DFT results

With PBE+D3, we obtain for Al$_5$NP$_4$ (Imm2, no. 44) a frequency of the lowest Γ-point optical mode (negative values denote imaginary frequencies) of 107.8 cm-1.

With rVV10, we obtain for PdSeS (Pca2$_1$, no. 29) (+1.5% biaxial (001) strain at constant perpendicular cell length) a frequency of the lowest Γ-point optical mode (negative values denote imaginary frequencies) of 24.49 cm-1.